Simulation summary

DFT-r2SCAN gives monoclinic IrAuIn3 (space group P2, no. 3) a number of electrons in occupied 5p states per In atom of 1.9 and an occupied In 5p band center relative to the Fermi level of -3.56 eV.
r²SCAN+rVV10 gives BiO(NO3) (space group Pcca) a number of electrons in occupied 2p states per O atom of 4.6 and an occupied O 2p band centre relative to the VBM of -3.02 eV.
DFT-r2SCAN gives Zr3AgN (space group Pm-3m) a number of electrons in occupied 4d states per Zr atom of 2.9, an occupied Zr 4d band center relative to the Fermi level of -2.12 eV, a number of electrons in occupied 4d states per Ag atom of 9.7, an occupied Ag 4d band center relative to the Fermi level of -4.95 eV, a number of electrons in occupied 2p states per N atom of 4.1 and an occupied N 2p band center relative to the Fermi level of -5.11 eV.
r²SCAN+U+rVV10 gives rhombohedral KTl2CrBr6 (space group R-3, no. 148) a number of electrons in occupied 3p states per K atom of 6.0, an occupied K 3p band centre relative to the VBM of -12.49 eV, a number of electrons in occupied 6s states per Tl atom of 2.0, an occupied Tl 6s band centre relative to the VBM of -3.51 eV, a number of electrons in occupied 6p states per Tl atom of 0.8 and a number of electrons in occupied 3d states per Cr atom of 4.5.
DFT-r2SCAN predicts that Heusler LaAu2In has a number of electrons in occupied 5s states per In atom of 1.3, an occupied In 5s band center relative to the Fermi level of -5.34 eV, a number of electrons in occupied 5p states per In atom of 2.2 and an occupied In 5p band center relative to the Fermi level of -2.56 eV.
r²SCAN+U gives rhombohedral FeAuF6 (space group R-3, no. 148) a number of electrons in occupied 3d states per Fe atom of 5.5, an occupied Fe 3d band centre relative to the VBM of -5.93 eV, a number of electrons in occupied 5d states per Au atom of 8.7, an occupied Au 5d band centre relative to the VBM of -3.33 eV, a number of electrons in occupied 2p states per F atom of 5.6 and an occupied F 2p band centre relative to the VBM of -3.36 eV.
r²SCAN+rVV10 predicts that monoclinic Tl2PbThS4 (space group P2/m, no. 10) has a number of electrons in occupied 6d states per Th atom of 2.2, a number of electrons in occupied 5f states per Th atom of 0.6, an occupied Th 5f band centre relative to the VBM of -1.92 eV, a number of electrons in occupied 3p states per S atom of 4.6 and an occupied S 3p band centre relative to the VBM of -2.47 eV.
r²SCAN+rVV10 gives PdRh2Te6 (space group C2/m) a number of electrons in occupied 4d states per Pd atom of 9.1, an occupied Pd 4d band center relative to the Fermi level of -3.94 eV, a number of electrons in occupied 4d states per Rh atom of 8.3, an occupied Rh 4d band center relative to the Fermi level of -3.02 eV, a number of electrons in occupied 5s states per Te atom of 1.8 and an occupied Te 5s band center relative to the Fermi level of -11.97 eV.
r²SCAN+rVV10 predicts that triclinic C5H11Cl3GaN (space group P-1, no. 2) has a number of electrons in occupied 4p states per Ga atom of 0.9, an occupied Ga 4p band centre relative to the VBM of -2.26 eV, a number of electrons in occupied 2p states per C atom of 3.1, an occupied C 2p band centre relative to the VBM of -3.20 eV, a number of electrons in occupied 3p states per Cl atom of 5.4 and an occupied Cl 3p band centre relative to the VBM of -1.07 eV.
DFT-r2SCAN predicts that hexagonal La2O2Te (space group P6_3/mmc, no. 194) has a number of electrons in occupied 5d states per La atom of 1.4, an occupied La 5d band centre relative to the VBM of -3.53 eV, a number of electrons in occupied 4f states per La atom of 0.2, an occupied La 4f band centre relative to the VBM of -2.71 eV, a number of electrons in occupied 2p states per O atom of 4.7 and an occupied O 2p band centre relative to the VBM of -3.66 eV.
DFT-r2SCAN gives Sc5Ni4Ge4Si2 (space group Immm) a number of electrons in occupied 3d states per Sc atom of 1.9, an occupied Sc 3d band center relative to the Fermi level of -2.17 eV, a number of electrons in occupied 3d states per Ni atom of 8.9, an occupied Ni 3d band center relative to the Fermi level of -2.17 eV, a number of electrons in occupied 4s states per Ge atom of 1.4 and an occupied Ge 4s band center relative to the Fermi level of -9.26 eV.
DFT-r2SCAN gives Sr2MgNpS5 (space group Cmc21) a number of electrons in occupied 6d states per Np atom of 2.4, a number of electrons in occupied 5f states per Np atom of 3.9, an occupied Np 5f band centre relative to the VBM of -0.62 eV, a number of electrons in occupied 3p states per S atom of 5.0 and an occupied S 3p band centre relative to the VBM of -1.76 eV.